[TASK on r2SCAN+rVV10 geometries] wurtzite Al₀.₆₇Sc₀.₃₃N(0001) film sandwiched between two Mo(110) electrodes under short-circuit boundary conditions, 8 cation planes thick, ordered alloy with zigzag chains of the rarer cation, bcc Mo strained to fit the film, abrupt single-domain model, with Ta in place of the metal of the electrode's first plane at its top interface (remark: not checked against measurements; such voltages were far off in lab checks, mostly with the wrong sign): built-in potential difference at zero D field (electron SBH, top minus bottom) = -0.16 V